A substitutional Mg dopant in silicon-I (charge 0, spin 1, about C3v symmetry, nucleus: Si with 3 Si at 2.32 to 2.33 Å and 1 Mg at 2.61 Å, with the most spin, mean of 3 alike) was studied in r²SCAN on HSE06 geometries (remark: the isotropic part lacks core polarization), where its isotropic ²⁹Si hyperfine coupling a equals -39.2 MHz and its axial ²⁹Si hyperfine coupling b (A∥ = a + 2b) equals -16.6 MHz.